Simulation summary

Crystal	Symmetry	Case	Theory	Result
N$_2$OTi$_2$	I4/mmm	on the lattice of Zr2N2O	DD-r2SCANH	theoretical bandgap energy 1.90 eV
CuLaNiP$_2$	I$\bar{4}$m2	-	MACE-MPA-0 (machine-learned potential)	volume per atom 16.1 Å^3/atom
LuO$_2$ScY$_6$	Fm$\bar{3}$m	-	HSEsol	DOS within ~0.2 eV of E$_F$ 1.063 states/eV per atom
molybdenum triboride	R$\bar{3}$m	-	MACE-MPA-0 (machine-learned potential)	lowest optical phonon frequency at Γ (imaginary shown as negative) 183.5 cm⁻¹
BiO$_{12}$Y$_6$	R$\bar{3}$	-	HISS	DOS within ~0.4 eV of E$_F$ 0.443 states/eV per atom
SrRuTeO6	P312	-	TPSSh	volume per atom 14.4 Å^3/atom
AsGaPt$_2$Zr$_2$	I$\bar{4}$2d	-	PET-OMat-S (machine-learned potential)	formation energy -0.99 eV atom⁻¹
Ba2Pb2P2O	I4/mmm	-	MACE-MPA-0 (machine-learned potential)	bulk modulus B$_0$ 51 GPa
Br$_4$Cl$_2$InRbSn	C2	-	r2SCANh	theoretical bandgap energy 3.10 eV
Ca$_2$GaO$_6$Pt	R$\bar{3}$	at 12 GPa	r²SCAN	DOS within ~0.2 eV of E$_F$ 0.492 states/eV per atom
Fe$_2$GaMoN	P4/mmm	-	r²SCAN	theoretical bandgap energy 0.00 eV
Ti4ZnInC2	P-6m2	-	MACE-MPA-0 (machine-learned potential)	volume per atom 14.6 Å^3/atom